Al4BaSr in F-43m, cubic, La_Sr, substitution level 1/4 by DFT (r2SCAN) -> density of states within about 0.4 eV of the Fermi level 0.466 states/eV per atom
BaInO6Te in P312, trigonal by DFT-PBEsol -> lowest optical phonon at the zone centre (negative if imaginary) 92.67 cm⁻¹
CrCu2Se4 in I-42m, tetragonal, sheet, 3 monolayers by HLE17 -> electron affinity 6.45 eV
GaRh2SiY in P4/nmm, tetragonal, Ga_i⁰, 30-atom cell, μ_i = μ_i(pure element) by DFT-PBEsol -> formation energy 2.00 eV
Ca2Ir2La3(110) in C2/m, monoclinic, film thickness 7.5 Å by DFT (r2SCAN) -> mean distance to the nearest neighbour 2.792 Å, distance between the film's outermost nuclei 6.074 Å, shortest distance between two atoms 2.683 Å
BTa in Cmcm, orthorhombic, Zr_Ta, substitution level 1/14 by hybrid DFT (HSE06) -> density of states within about 0.4 eV of the Fermi level 0.157 states/eV per atom
Ga2MgSrZn in I-4m2, tetragonal, Ge_Ga, substitution level 1/10 by DFT (r2SCAN) -> lattice constant a 4.397 Å, lattice constant c 11.30 Å, mean distance from the doped site to its 5 nearest neighbours 2.677 Å, change in volume per atom -0.294 %
CGe5Si3Sn3 in Cm, monoclinic, Vac_Sn⁰ (next to 1 C), 36-atom cell, μ_i = μ_i(pure element) by DFT (r2SCAN) -> formation energy 2.52 eV
La5Sn3O in Fmmm, Cl substituting for O, 1 in 4 by r2SCAN+rVV10 -> density of states within about 0.4 eV of the Fermi level 0.819 states/eV per atom
NiO4Rb4 in C2/m, monoclinic, Vac_Ni⁰, 36-site supercell by DFT (r2SCAN) -> density of states within about 0.4 eV of the Fermi level 0.410 states/eV per atom, spin polarisation near the Fermi level -42.66 %, net spin moment of the cell 4.546 μB, largest spin moment on one atom 1.058 μB
thortveitite (O7Sc2Si2), Pd_Sc, with 25% palladium by PBEsol+DMFT -> largest lasting moment of a d shell in the paramagnet 0.807 μB, largest instantaneous moment of a d shell 1.198 μB
La2Y4LiAg5 in I4/mmm by PET-OMat-S (machine-learned potential) -> shear modulus (Hill average) 19.09 GPa, Young's modulus (Hill average) 50.94 GPa, highest zone-centre vibration of the computed cell 301.2 cm⁻¹, energy of mixing from LaY2Ag3 and LaY2Li3 in the P4/mmm structure -8.010 meV/atom, Poisson's ratio (Hill average) 0.335, longitudinal speed of sound in a polycrystal 3.469 km/s
FeIr3 in P4/mmm, tetragonal, Y_Ir (site 2 of 2), substitution level 1/24 by SOGGA -> substitution energy 0.43 eV
CaSnN2 in R-3m, neutral Li interstitial, 28-atom cell by DFT (r2SCAN) -> largest shift of a host atom 0.237 Å
Lu2O4Sr in Cmcm, orthorhombic, Ca_Sr, substitution level 1/4 by MACE-MPA-0 (machine-learned potential) -> substitution energy -0.13 eV
Al4Ca(100) in I4/mmm, tetragonal, film thickness 4.3 Å by PBEsol+D4 (remark: doubtful) -> density of states within about 0.2 eV of the Fermi level 0.584 states/eV per atom
Ag5Ti2(110) in I4/mmm, tetragonal, film thickness 8.2 Å by WC (remark: doubtful: it includes the strain energy of another functional's geometry) -> surface energy 1.62 J/m2
H2KNiO5P in Pmn2_1, orthorhombic by DFT (LDA) -> largest spin moment on one atom 1.570 μB
Sc4Os7Ge6 in Im-3m, Ti substituting for Sc, 1 in 8 by MACE-MPA-0 (machine-learned potential) -> substitution energy 0.38 eV
FeGa2Ir2MgTi2 in P-4m2, tetragonal, Ti_Ir⁰ (8-fold site), 32-site supercell by DFT-PBEsol -> density of states within about 0.4 eV of the Fermi level 0.594 states/eV per atom, spin polarisation near the Fermi level -7.78 %, net spin moment of the cell 1.121 μB, largest spin moment on one atom 0.621 μB
C2HfN2Nb3 in Cm, monoclinic, C_N⁰ (next to 2 Hf and 4 Nb), 32-site supercell by DFT-PBEsol -> density of states within about 0.4 eV of the Fermi level 0.358 states/eV per atom
MoWZr3 in Cmcm, orthorhombic by PET-MAD-S 1.6 (machine-learned potential) -> formation energy 0.13 eV/atom
CoGaMo in I4mm, tetragonal, Vac_Co⁰, 27-site supercell by PBEsol+DMFT -> largest lasting moment of a d shell in the paramagnet 0.294 μB, largest instantaneous moment of a d shell 1.763 μB
CrMo7 in R-3m, rhombohedral, W_Cr, substitution level 1/4 by DFT (r2SCAN) -> substitution energy -0.58 eV
CuAu-ordered CuInS2 in P-4m2, Fe substituting for In, 1 in 8 by hybrid DFT (HSE06) -> theoretical widest gap near the Fermi level 1.241 eV, theoretical gap between filled and empty levels 1.241 eV, net spin moment of the cell 5 μB, largest spin moment on one atom 3.879 μB [experiment: undoped CuInS2 (chalcopyrite, I-42d): band gap = 1.5 eV]
CSc2(10-10) in P-3m1, trigonal, film thickness 11.4 Å by DFT (r2SCAN) -> mean distance to the nearest neighbour 2.231 Å, distance between the film's outermost nuclei 10.09 Å, shortest distance between two atoms 2.155 Å
IrNaS2(11-20) in P-3m1, trigonal, film thickness 3.6 Å by PET-OMat-S+D3(BJ) (machine-learned potential) -> surface energy 1.08 J/m2
Co2Ga3RhZr3, (10-10) film, about 12 Å thick, orientation given in the ordered crystal's axes, with nickel in place of the outermost cobalt by DFT-PBEsol -> density of states within about 0.2 eV of the Fermi level 0.792 states/eV per atom
HfS2SnTe2 in P-3m1, trigonal by OFR2 -> density of states within about 0.4 eV of the Fermi level 0.221 states/eV per atom
IrSnTe4 in C2/m, (010) surface, 6.1 Å film by optB88-vdW (remark: doubtful: it includes the strain energy of another functional's geometry) -> surface energy 0.71 J/m2
Mo11Ti(010) in Cmmm, orthorhombic, film thickness 19.9 Å by DFT (r2SCAN) -> density of states within about 0.2 eV of the Fermi level 0.610 states/eV per atom
BaCa2Mg2Sn2 in R-3m, rhombohedral by r2SCAN+rVV10+SOC -> density of states within about 0.4 eV of the Fermi level 0.215 states/eV per atom